Simulation summary

Calculations on an O atom (bonded to 2 Ga and 1 Zn; 2.89 Å from the defect) at interstitial H (charge +1; as a hydroxyl; nearest metals Ga at 2.4 Å, Ga at 2.5 Å, Ga at 2.6 Å, Zn at 2.9 Å and Zn at 3.1 Å) in amorphous Ga-Zn-O with Ga:Zn = 1:1 with DFT-r2SCAN (remark: such values missed their lab check; a learned potential made the glass; includes a lasting rearrangement of the glass) yield a ¹⁷O quadrupolar coupling constant C_Q of 5.66 MHz and a ηQ of 0.13. Calculations on an O atom (bonded to 3 Ga at 1.82 to 1.89 Å) in amorphous In-Ga-O with In:Ga = 1:5 (defect-free, quenched sample 6) with LAK on r2SCAN geometries (remark: such values missed their lab check; a learned potential made the glass) yield a ¹⁷O quadrupolar coupling constant C_Q of 4.83 MHz. Calculations on an O atom (bonded to 1 In, 1 Ga and 1 Zn at 1.84 to 2.13 Å) in amorphous mixed oxide of indium, gallium and zinc in the atomic proportions 2:3:1 (defect-free, quenched sample 3) with LAK on r2SCAN geometries (remark: such values missed their lab check; a learned potential made the glass) yield a ¹⁷O quadrupolar coupling constant C_Q of -3.41 MHz. Calculations on an O atom (bonded to 1 In and 2 Ga; 3.53 Å from the defect) at interstitial H (charge -1; as H on metal; nearest metals Ga at 1.8 Å, In at 2.1 Å, In at 2.4 Å, In at 3.3 Å and Ga at 3.5 Å) in amorphous In-Ga-O with In:Ga = 1:2 with DFT-r2SCAN (remark: such values missed their lab check; a learned potential made the glass; usually not the lowest form at this charge; includes a lasting rearrangement of the glass) yield a ¹⁷O quadrupolar coupling constant C_Q of 5.28 MHz and a ηQ of 0.58. With HSE06 on r2SCAN geometries, we obtain for an O atom (bonded to 2 Ga and 1 Zn; 3.74 Å from the defect) at interstitial H (charge +1; as a hydroxyl; nearest metals Ga at 2.4 Å, Ga at 2.4 Å, Ga at 2.6 Å, Ga at 2.9 Å and Ga at 2.9 Å) in amorphous Ga-Zn-O with Ga:Zn = 2:1 (remark: such values missed their lab check; a learned potential made the glass; includes a lasting rearrangement of the glass) a ¹⁷O quadrupolar coupling constant C_Q of 4.40 MHz. Calculations on an O atom (bonded to 1 In, 2 Ga and 1 Zn at 1.93 to 2.27 Å) in amorphous mixed oxide of indium, gallium and zinc in the atomic proportions 1:4:1 (defect-free, quenched sample 4) with LAK on r2SCAN geometries (remark: such values missed their lab check; a learned potential made the glass) yield a ¹⁷O quadrupolar coupling constant C_Q of 2.31 MHz. With DFT-r2SCAN, we obtain for an O atom (bonded to 2 Ga and 1 Zn; 3.58 Å from the defect) at interstitial H (charge -1; as H on metal; nearest metals Zn at 1.6 Å, Ga at 1.8 Å, Ga at 2.7 Å, Ga at 2.8 Å and Ga at 2.8 Å) in amorphous Ga-Zn-O with Ga:Zn = 5:1 (remark: such values missed their lab check; a learned potential made the glass; usually not the lowest form at this charge) a ¹⁷O quadrupolar coupling constant C_Q of 5.74 MHz and a ηQ of 0.65. With HSE06 on r2SCAN geometries, we obtain for an O atom (bonded to 3 In and 1 Zn; 3.04 Å from the defect) at an O vacancy holding one H (charge +1; as H on metal; the missing O was bonded to 3 In; nearest metals In at 2.0 Å, In at 2.0 Å, In at 2.2 Å, Zn at 3.3 Å and In at 3.6 Å) in amorphous In-Zn-O with In:Zn = 5:1 (remark: such values missed their lab check; a learned potential made the glass) a ¹⁷O quadrupolar coupling constant C_Q of -3.31 MHz. Calculations on an O atom (bonded to 2 In and 2 Zn; 3.53 Å from the defect) at an O vacancy with one H 2.3 Å away (charge +1; as H on metal; the missing O was bonded to 1 In, 1 Ga and 1 Zn; the metals nearest to the vacant site are In at 2.1 Å, Zn at 2.4 Å, Ga at 3.3 Å, In at 3.5 Å and Zn at 3.7 Å) in low-density amorphous structure of InGaZnO₄ at 5.24 grams per cubic centimetre with HSE06 on r2SCAN geometries (remark: such values missed their lab check; a learned potential made the glass; includes a lasting rearrangement of the glass) yield a ¹⁷O quadrupolar coupling constant C_Q of -1.89 MHz. Calculations on an O atom (bonded to 3 Ga; 3.81 Å from the defect) at an O vacancy (charge 0; the missing O was bonded to 3 Ga; nearest metals Ga at 1.4 Å, Ga at 1.7 Å, Ga at 2.5 Å, Ga at 3.3 Å and Ga at 3.4 Å) in amorphous Ga2O3 with LAK on r2SCAN geometries (remark: such values missed their lab check; a learned potential made the glass) yield a ¹⁷O quadrupolar coupling constant C_Q of 4.82 MHz. With HSE06 on r2SCAN geometries, we obtain for an O atom (bonded to 1 In and 2 Ga; 2.60 Å from the defect) at an O vacancy with one H 4.3 Å away (charge -1; as H on metal; the missing O was bonded to 2 In and 1 Ga; the metals nearest to the vacant site are In at 1.8 Å, In at 2.0 Å, In at 2.2 Å, In at 2.3 Å and In at 3.8 Å) in amorphous In-Ga-O with In:Ga = 2:1 (remark: such values missed their lab check; a learned potential made the glass; it may ionize in a larger cell; metals trap two of the electrons, and in HSE06 such forms are almost never as stable as charge +1) a ¹⁷O quadrupolar coupling constant C_Q of 5.89 MHz. Calculations on an O atom (bonded to 2 In, 1 Ga and 2 Zn; 3.61 Å from the defect) at interstitial H (charge +1; as a hydroxyl; nearest metals In at 2.4 Å, Zn at 2.5 Å, Zn at 2.6 Å, In at 2.6 Å and In at 2.6 Å) in amorphous mixed oxide of indium, gallium and zinc in the atomic proportions 3:1:1 with LAK on r2SCAN geometries (remark: such values missed their lab check; a learned potential made the glass) yield a ¹⁷O quadrupolar coupling constant C_Q of -1.61 MHz. With LAK on r2SCAN geometries, we obtain for an O atom (bonded to 3 In at 2.08 to 2.26 Å) in amorphous mixed oxide of indium, gallium and zinc in the atomic proportions 3:2:1 (defect-free, quenched sample 7) (remark: such values missed their lab check; a learned potential made the glass) a ¹⁷O quadrupolar coupling constant C_Q of 5.22 MHz. Calculations on an O atom (bonded to 2 In and 1 Ga at 1.83 to 2.15 Å) (the lower in coupling of 2 such) in amorphous In-Ga-Zn oxide (In:Ga:Zn = 2:1:2) (defect-free, quenched sample 7) with LAK on r2SCAN geometries (remark: such values missed their lab check; a learned potential made the glass) yield a ¹⁷O quadrupolar coupling constant C_Q of 3.98 MHz. Calculations on an O atom (bonded to 2 Ga and 1 Zn; 3.73 Å from the defect) at interstitial H (charge -1; as a hydroxyl; nearest metals Ga at 2.4 Å, Ga at 2.4 Å, In at 2.8 Å, Ga at 2.9 Å and Ga at 3.0 Å) in amorphous In-Ga-Zn oxide (In:Ga:Zn = 1:2:1) with DFT-r2SCAN (remark: such values missed their lab check; a learned potential made the glass; it may ionize in a larger cell; metals trap two of the electrons, and in HSE06 such forms are almost never as stable as charge +1; includes a lasting rearrangement of the glass) yield a ¹⁷O quadrupolar coupling constant C_Q of 5.26 MHz and a ηQ of 0.13. With HSE06 on r2SCAN geometries, we obtain for an O atom (bonded to 2 In and 2 Zn; 3.43 Å from the defect) at interstitial H (charge -1; as a hydroxyl; nearest metals Zn at 2.4 Å, In at 2.5 Å, Zn at 2.8 Å, Zn at 2.8 Å and Zn at 2.9 Å) in amorphous In-Zn oxide (In:Zn = 2:1) (remark: such values missed their lab check; a learned potential made the glass; it may ionize in a larger cell; metals trap two of the electrons, and in HSE06 such forms are almost never as stable as charge +1; includes a lasting rearrangement of the glass; the sign means little, as η is near 1) a ¹⁷O quadrupolar coupling constant C_Q of 2.93 MHz. With LAK on r2SCAN geometries, we obtain for an O atom (bonded to 2 Ga and 1 Zn; 2.96 Å from the defect) at an O vacancy with one H 2.8 Å away (charge -1; as H on metal; the missing O was bonded to 1 Ga and 2 Zn; the metals nearest to the vacant site are Zn at 1.5 Å, Ga at 1.6 Å, Zn at 1.9 Å, Zn at 3.2 Å and Zn at 3.5 Å) in amorphous Ga-Zn-O with Ga:Zn = 1:5 (remark: such values missed their lab check; a learned potential made the glass; metals trap two of the electrons, and in HSE06 such forms are almost never as stable as charge +1) a ¹⁷O quadrupolar coupling constant C_Q of 4.96 MHz. With LAK on r2SCAN geometries, we obtain for an O atom (bonded to 1 Ga and 2 Zn; 3.22 Å from the defect) at interstitial H (charge -1; as H on metal; nearest metals Zn at 1.6 Å, Ga at 2.9 Å, Zn at 3.0 Å, Zn at 3.2 Å and Ga at 3.4 Å) in amorphous Ga-Zn oxide (Ga:Zn = 1:2) (remark: such values missed their lab check; a learned potential made the glass; usually not the lowest form at this charge) a ¹⁷O quadrupolar coupling constant C_Q of 3.75 MHz.